[harmonic transition-state theory on rev-vdW-DF2] fragmentation of adsorbed CH2CCHCCH into CH2CCH and CHC adspecies on Al-terminated RuAl(100) (remark: this method missed its lab check on barriers): lg(k_fwd/s⁻¹) at 200 °C = 0.0, lg(k_fwd/s⁻¹) at 300 °C = 2.4, lg(k_fwd/s⁻¹) at 400 °C = 4.1, lg(k_rev/s⁻¹) at 300 °C, site-normalised, unit coverages = 6.6, log10 of the probability of reaction per surface impingement from the gas at 300 °C = 0.0
[harmonic transition-state theory on rev-vdW-DF2] decomposition of adsorbed cyclo[CH(SiI3)CHCHCHCH] to adsorbed cyclo[CH(SiI2)CHCHCHCH] and adsorbed I on Si-terminated tetragonal MoSi2(112) (remark: this method missed its lab check on barriers; the barrier may be too low, as DFT didn't follow the whole path): lg(k_fwd/s⁻¹) at 200 °C = 8.8, lg(k_fwd/s⁻¹) at 300 °C = 9.5, lg(k_fwd/s⁻¹) at 400 °C = 10.0, log10 of the probability of reaction per surface impingement from the gas at 300 °C = 0.0
[harmonic transition-state theory on optB88-vdW//rev-vdW-DF2] CH3CNHCH* → CH3CNHC* + H* on Ru(10-15) (remark: the same calculation in rev-vdW-DF2 missed its lab check on barriers): lg(k_fwd/s⁻¹) at 200 °C = 8.9, lg(k_fwd/s⁻¹) at 300 °C = 9.7, lg(k_fwd/s⁻¹) at 400 °C = 10.2, lg(k_rev/s⁻¹) at 300 °C, site-normalised, unit coverages = 2.6
[harmonic transition-state theory on optB88-vdW//rev-vdW-DF2] CHOH(a) → COH(a) + H(a) on the Si-terminated (111) face of CoSi2 (remark: the same calculation in rev-vdW-DF2 missed its lab check on barriers): lg(k_fwd/s⁻¹) at 200 °C = 0.8, lg(k_fwd/s⁻¹) at 300 °C = 2.9, lg(k_fwd/s⁻¹) at 400 °C = 4.4, lg(k_rev/s⁻¹) at 300 °C, site-normalised, unit coverages = 5.3